Computed values

Calculations on K1 O6 Sn2 Ti1 (Amm2) with SevenNet-0 (machine-learned potential) (remark: without LO-TO splitting) yield an ω_max(Γ) of 762 cm-1.
With DFT (PBEsol), we obtain for Ta2NbSbO10 (Pmm2) an electron effective mass m* of 0.58 m_0.
With DFT (PBE), we obtain for C1 N1 Ta2 (P-6m2) (+1.2% uniaxial strain along [0001]) (remark: without LO-TO splitting) an ω_max(Γ) of 647 cm-1.
With DFT (PBEsol), we obtain for Co5 Ir1 Ta2 (Amm2) (-1.2% biaxial strain in the (010) plane) an atomic volume of 12.0 A^3/atom.